First-principles data

formula, space group, method, result
calcium palladium telluride CaPdTe, "P6_3/mmc, No. 194", r2SCAN, ⟨q_Bader⟩(Ca) 1.46 e; ⟨q_Bader⟩(Pd) -0.66 e; ⟨q_Bader⟩(Te) -0.80 e
Mg2FePt9, P4/mmm, r2SCAN, ⟨q_Bader⟩(Mg) 1.66 e; ⟨q_Bader⟩(Fe) 1.05 e; ⟨q_Bader⟩(Pt) -0.49 e
yttrium zinc silicide Y3ZnSi2, "Pnma, No. 62", r2SCAN, ⟨q_Bader⟩(Y) 1.54 e; ⟨q_Bader⟩(Zn) -0.85 e; ⟨q_Bader⟩(Si) -1.88 e
TlCmW2O8, "C2/c, No. 15", r2SCAN, ⟨q_Bader⟩(Tl) 0.85 e; mean net Bader charge per curium atom 2.25 e; ⟨q_Bader⟩(W) 3.07 e; ⟨q_Bader⟩(O) -1.15 e
AlSiTe3, "P-31m, No. 162", r2SCAN+rVV10, ⟨q_Bader⟩(Al) 1.87 e; ⟨q_Bader⟩(Si) 0.69 e; ⟨q_Bader⟩(Te) -0.85 e
CdAl2Se2S2, "C2, No. 5", r2SCAN, ⟨q_Bader⟩(Cd) 0.90 e; ⟨q_Bader⟩(Al) 2.29 e; ⟨q_Bader⟩(Se) -1.31 e; ⟨q_Bader⟩(S) -1.42 e
manganese nickel germanide Mn3Ni12Ge, "P4/mmm, No. 123", r2SCAN, ⟨q_Bader⟩(Mn) 0.68 e; ⟨q_Bader⟩(Ni) -0.19 e; ⟨q_Bader⟩(Ge) 0.18 e
palladium silver antimonide Pd3AgSb8, "R-3, No. 148", r2SCAN, ⟨q_Bader⟩(Pd) -0.53 e; ⟨q_Bader⟩(Ag) -0.25 e; ⟨q_Bader⟩(Sb) 0.23 e
NaCaBrCl2, "P2_1/m, No. 11", r2SCAN+rVV10, ⟨q_Bader⟩(Na) 0.89 e; ⟨q_Bader⟩(Ca) 1.60 e; ⟨q_Bader⟩(Br) -0.81 e; ⟨q_Bader⟩(Cl) -0.84 e
Ca-Ag-Zn compound CaAg3Zn2, "Cmcm, No. 63", r2SCAN, ⟨q_Bader⟩(Ca) 1.44 e; ⟨q_Bader⟩(Ag) -0.49 e; ⟨q_Bader⟩(Zn) 0.02 e
Cs2CuCrSe4, Fddd, r2SCAN+rVV10, ⟨q_Bader⟩(Cs) 0.80 e; ⟨q_Bader⟩(Cu) 0.43 e; ⟨q_Bader⟩(Cr) 1.16 e; ⟨q_Bader⟩(Se) -0.80 e
In4GaSn5, Cmmm, r2SCAN, ⟨q_Bader⟩(In) 0.12 e; ⟨q_Bader⟩(Ga) -0.06 e; ⟨q_Bader⟩(Sn) -0.08 e
Ti-Mo compound Ti5Mo, "P4/mmm, No. 123", r2SCAN, ⟨q_Bader⟩(Ti) 0.31 e; ⟨q_Bader⟩(Mo) -1.54 e
thallium niobium fluoride Tl3NbF8, "P6_3mc, No. 186", r2SCAN, ⟨q_Bader⟩(Tl) 0.90 e; ⟨q_Bader⟩(Nb) 3.14 e; ⟨q_Bader⟩(F) -0.73 e
Cu2PdTe2Se, "C2/m, No. 12", r2SCAN, ⟨q_Bader⟩(Cu) 0.28 e; ⟨q_Bader⟩(Pd) -0.01 e; ⟨q_Bader⟩(Te) -0.06 e; ⟨q_Bader⟩(Se) -0.42 e
MnAl2TeO8, "Cmmm, No. 65", r2SCAN+U, ⟨q_Bader⟩(Mn) 2.07 e; ⟨q_Bader⟩(Al) 2.60 e; ⟨q_Bader⟩(Te) 3.51 e; ⟨q_Bader⟩(O) -1.35 e
manganese tin oxide MnSnO4, "I-4m2, No. 119", r2SCAN+U, ⟨q_Bader⟩(Mn) 2.04 e; ⟨q_Bader⟩(Sn) 2.64 e; ⟨q_Bader⟩(O) -1.17 e
barium indium silicide Ba3In2Si4, "C2/m, No. 12", r2SCAN, ⟨q_Bader⟩(Ba) 1.20 e; ⟨q_Bader⟩(In) 0.10 e; ⟨q_Bader⟩(Si) -0.95 e
Ca-Ir-Cu-Sn compound Ca2Ir3CuSn4, "P-4m2, No. 115", r2SCAN, ⟨q_Bader⟩(Ca) 1.46 e; ⟨q_Bader⟩(Ir) -1.46 e; ⟨q_Bader⟩(Cu) -0.16 e; ⟨q_Bader⟩(Sn) 0.40 e
La-Ni compound La3Ni2, "C2/m, No. 12", r2SCAN, ⟨q_Bader⟩(La) 0.86 e; ⟨q_Bader⟩(Ni) -1.30 e
Sr3Pd3Ga, C2/m, r2SCAN, ⟨q_Bader⟩(Sr) 1.31 e; ⟨q_Bader⟩(Pd) -1.30 e; ⟨q_Bader⟩(Ga) -0.01 e
Zn3Mn3(AsO4)4, P21/c, r2SCAN+U, ⟨q_Bader⟩(Zn) 1.42 e; ⟨q_Bader⟩(Mn) 1.57 e; ⟨q_Bader⟩(As) 2.83 e; ⟨q_Bader⟩(O) -1.27 e
thallium nickel manganese chloride Tl3NiMn2Cl9, "P-3m1, No. 164", r2SCAN+U, ⟨q_Bader⟩(Tl) 0.81 e; ⟨q_Bader⟩(Ni) 1.19 e; ⟨q_Bader⟩(Mn) 1.48 e; ⟨q_Bader⟩(Cl) -0.73 e
UTeBr3, "P2/c, No. 13", r2SCAN+rVV10, ⟨q_Bader⟩(U) 2.04 e; ⟨q_Bader⟩(Te) -0.29 e; ⟨q_Bader⟩(Br) -0.58 e